We ran r2SCAN on α-Ga2O3 (R-3c) with Ta on 6.25% of the Ga sites (2.6×10²¹ cm⁻³) (periodic array of neutral dopants, at the undoped r2SCAN lattice, no spin-orbit coupling) (remark: not checked against measurements; dopant states pin the Fermi level, so the carrier count is an estimate) and found that its band center of the lowest majority-spin Ta d-derived CB state above the valence-band maximum is 4.66 eV, its minimum energy of the lowest spin-majority Ta d level in the CB, measured from the valence band maximum is 4.60 eV, its majority-spin lowest Ta d band top in the conduction band, referenced to the valence band maximum is 4.74 eV, its occupation of the lowest majority-spin Ta d state in the CB is 84 % and its Ta contribution to the lowest Ta d level in the conduction band, majority-spin channel is 76 %.